Calculated properties

HSE06+D3 predicts that BiAsTeSe2 (R3m) has a volume per atom of 25.7 Å3/atom.